Compound; Space group; System; Method; Remark; Result
orthorhombic ordered CdTe0.75Se0.25; Pmm2; Se-on-Te antisite, 2g position, fractional coordinates 0, 0.26, 0.76, growth environment where the defect forms most readily; r2SCAN+rVV10 with HSE06 band edges; -; defect formation energy with E_F halfway between the VBM and CBM 0.04 eV
alpha-Al2O3; R-3c; N on O's site next to interstitial Cu; HSE06; the host may rearrange around N_O–Cu_i(-2); "metastable (-1/-2) thermodynamic transition level above the valence band edge 7.12 eV; metastable (-1/-2) thermodynamic transition level below the conduction band edge 0.98 eV"
hcp Ti; -; diffusion of Ti-site In via Ti vacancies; r2SCAN; -; "migration energy in the (0 0 1) plane 0.69 eV; highest solute-jump saddle-point energy E_sp 0.60 eV; upper bound on the 3D migration barrier 0.81 eV; activation energy for diffusion 2.86 eV; formation energy ΔE_f per vacancy 2.34 eV; impurity-vacancy binding energy (positive for attraction) 0.17 eV"
gallium nitride GaN; -; P-for-N substitution complexed with the N self-interstitial; HSE06; -; "(+1/0) thermodynamic transition level above the valence band edge 1.80 eV; (+1/0) thermodynamic transition level below the conduction band edge 1.40 eV; (0/-1) thermodynamic transition level above the valence band edge 2.84 eV; (0/-1) thermodynamic transition level below the conduction band edge 0.36 eV"